Calculated properties

Formula & Space group & Theory & E_f [eV per atom] & measured \\
\hline
HfO2 & P42/nmc & r²SCAN+rVV10 & -3.82 & HfO2 (phase not stated): formation enthalpy = -1113 kJ/mol (298 K) \\
Al₂CO₅ & P-1 & HSE06+D3 & -2.49 & - \\
Cd₃NiCr₈S₁₆ & Cmc2₁ & DFT-r2SCAN & -0.97 & - \\
In₂Ge₃N₄ & P2₁/m & DFT-r2SCAN & -0.10 & - \\